Computed values

Compound	Space group	Case	Theory	Remark	Result
Ru2Si	Pnma	Si-rich by 0.2 at.%	PBEsol + transition-state theory with r²SCAN vibrations	the same calculation in r2SCAN missed its lab check on diffusion in compounds; a lower path may exist	Ea of Ru net-transport diffusivity (not tracer) at 300 °C, ∥ c 2.67 eV; log₁₀ of the c-axis Ru diffusivity for net mass transport (not the tracer diffusivity) in cm²/s at 100 °C -40.6; log₁₀ of the c-axis Ru diffusivity for net mass transport (not the tracer diffusivity) in cm²/s at 300 °C -27.9; log₁₀ of the c-axis Ru diffusivity for net mass transport (not the tracer diffusivity) in cm²/s at 400 °C -24.5
gas-phase dissociative ionization e⁻ + GeEtCl → GeCl⁺ + C2H5 + 2 e⁻	-	-	CCSD(T)//ωB97X-D3(BJ)	not checked against measurements	thermodynamic threshold energy at 0 K 9.95 eV
Si(111), with one H on each top Si atom, then modified (added HF: 2.6 per nm²)	-	recoil ejection of SiF3 from the surface, kick along the outward normal to the group SiF3 as a whole, which has 1 Si-Si bond to the surface and whose Si lies 0.65 Å below the highest atom, 1.15 nm² cell at 0 K	r²SCAN molecular dynamics	this method missed its lab check on differences between elements' cohesive energies; the threshold for a recoil of one of its atoms alone could be quite different	critical recoil energy 5.32 eV; threshold recoil energy / frozen-atom removal energy 1.64
a-InGaZnO4	-	O atom (bonded to 2 In, 1 Ga and 1 Zn; 3.01 Å from the defect) at interstitial H (charge -1; as H on metal; nearest metals In at 1.7 Å, Ga at 2.4 Å, In at 2.6 Å, In at 3.1 Å and In at 3.2 Å)	DFT (r2SCAN)	not checked against measurements; a learned potential made the glass; usually not the lowest form at this charge; without the cell's charged background, about 0.2 eV higher per unit of positive charge; with the core hole its sign may differ	O 1s binding energy shift in the initial-state approximation, relative to the O mean in the pristine film 0.56 eV; initial-state chemical shift of the O 1s XPS binding energy from the same atom's defect-free value -0.03 eV